{"compound": "single substitutional Ge impurity in the surface plane of Ti(0001)", "method": "BEEF-vdW on rescaled rev-vdW-DF2 geometries", "remark": "the same calculation in rev-vdW-DF2 missed its lab check on pure metals; magnetic, but relaxed without spin", "E_f(Ge_Ti) with respect to solid Ge and Ti [eV]": -2.17, "segregation energy relative to the equivalent site 4.5 Å below the surface (negative if this site is favored) [eV]": -0.73}
{"compound": "substitutional Br replacing one Si atom at a depth of 0.3 Å beneath the Si-terminated C49-TiSi2(021) surface", "system": "a shortest, c intermediate, b longest axis, Br relaxes off-site", "method": "RPBE on rescaled rev-vdW-DF2 geometries", "remark": "the same calculation in rev-vdW-DF2 missed its lab check on pure metals; the real surface would probably be partly covered by its own adatoms", "substitution energy of Br for Si (Br referenced to gas-phase HBr minus ½ H2, Si to solid Si) [eV]": -0.58, "segregation energy relative to the equivalent site 5.1 Å below the surface (negative if this site is favored) [eV]": -3.89}
{"compound": "Mo/Si-terminated tetragonal MoSi2(110) with one Mo atom at 0.1 Å depth replaced by Ru", "method": "r²SCAN+rVV10 on rescaled rev-vdW-DF2 geometries", "remark": "the same calculation in rev-vdW-DF2 missed its lab check on pure metals", "E_f(Ru_Mo) with respect to solid Ru and Mo [eV]": -1.17, "segregation energy relative to the equivalent site 4.6 Å below the surface (negative if this site is favored) [eV]": -1.58}
{"compound": "Al/Ru-terminated RuAl(110) with one Al atom 4.2 Å below the surface replaced by Zr", "method": "RPBE on rescaled rev-vdW-DF2 geometries", "remark": "the same calculation in rev-vdW-DF2 missed its lab check on pure metals", "E_f(Zr_Al) with respect to solid Zr and Al [eV]": -0.03}
{"compound": "Ge substituted at the Zr position in non-crystalline Ru50Zr50", "system": "averaged over sites", "method": "PBEsol on r²SCAN geometries", "remark": "not checked against measurements; a learned potential made the glass; only 1 site gave a value", "ΔE_sub, reference: bulk Ge, bulk Zr [eV]": 0.62}
{"compound": "one Sc atom filling a single Si vacancy in the top atomic layer of the Si-terminated (10-12) facet of TaSi2", "method": "rev-vdW-DF2", "remark": "this method missed its lab check on pure metals", "E_f(Sc_Si) with respect to solid Sc and Si [eV]": 0.44, "segregation energy relative to the equivalent site 4.2 Å below the surface (negative if this site is favored) [eV]": -0.81}
{"compound": "Ga in place of one Al atom in the top plane of the Al-terminated NiAl(100) surface", "method": "rev-vdW-DF2", "remark": "this method missed its lab check on pure metals; the clean slab may be magnetic", "Ga-on-Al defect formation energy E_f (chemical potentials: gas-phase GaH3 − 3/2 H2 for Ga, elemental solid for Al) [eV]": -1.35}
{"compound": "Ag substituted at the Ni position in non-crystalline Ni50Zr50", "system": "averaged over sites", "method": "PBEsol on r²SCAN geometries", "remark": "not checked against measurements; a learned potential made the glass; only 2 sites gave a value", "ΔE_sub, reference: bulk Ag, bulk Ni [eV]": 1.14}
{"compound": "Bi on Hf's site in amorphous Hf41Si11N48", "system": "mean over sites", "method": "r2SCAN meta-GGA", "remark": "not checked against measurements; a learned potential made the glass", "ΔE_sub, reference: bulk Bi, bulk Hf [eV]": 4.42}
{"compound": "V on Ta's site in amorphous Ta2N", "system": "mean over sites", "method": "r2SCAN meta-GGA", "remark": "not checked against measurements; a learned potential made the glass", "ΔE_sub, reference: bulk V, bulk Ta [eV]": -0.21}
{"compound": "Hf substituted at the Ta position in non-crystalline Ta4N", "system": "averaged over sites", "method": "PBEsol on r²SCAN geometries", "remark": "not checked against measurements; a learned potential made the glass", "ΔE_sub, reference: bulk Hf, bulk Ta [eV]": -0.07}
{"compound": "Mn_Cu in Cu(100) (site depth 3.6 Å)", "method": "rev-vdW-DF2", "remark": "this method missed its lab check on pure metals", "formation energy of substitutional Mn with respect to an isolated Mn atom and elemental solid Cu [eV]": -3.42, "segregation energy relative to the equivalent site 5.4 Å below the surface (negative if this site is favored) [eV]": 0.03}
{"compound": "W on Zr's site in amorphous Ni50Zr50", "system": "mean over sites", "method": "r2SCAN meta-GGA", "remark": "not checked against measurements; a learned potential made the glass; only 2 sites gave a value", "ΔE_sub, reference: bulk W, bulk Zr [eV]": 1.09}
{"compound": "Mn_Ru in Ru(10-11) (site depth 2.3 Å)", "method": "rev-vdW-DF2", "remark": "this method missed its lab check on pure metals", "formation energy of substitutional Mn with respect to an isolated Mn atom and elemental solid Ru [eV]": -4.02, "segregation energy relative to the equivalent site 4.4 Å below the surface (negative if this site is favored) [eV]": -0.14}
{"compound": "Sc in place of one Rh atom 1.2 Å below the Rh(110) surface", "method": "RPBE on rescaled rev-vdW-DF2 geometries", "remark": "the same calculation in rev-vdW-DF2 missed its lab check on pure metals", "E_f(Sc_Rh) with respect to solid Sc and Rh [eV]": -2.32}
{"compound": "Si/Ti-terminated TiSi(210) with one Si atom 0.7 Å below the surface replaced by Mg", "system": "lattice parameters b < c < a, Mg relaxed off-site", "method": "rev-vdW-DF2", "remark": "this method missed its lab check on pure metals", "E_f(Mg_Si) with respect to solid Mg and Si [eV]": 2.25, "segregation energy relative to the equivalent site 5.0 Å below the surface (negative if this site is favored) [eV]": -0.40}